tetragonal cobalt chromate (I4_1md, No. 109) by r2SCAN+U → wavelength at the reflectance minimum 600 nm, reflectance at the local minimum of the reflection spectrum 16 %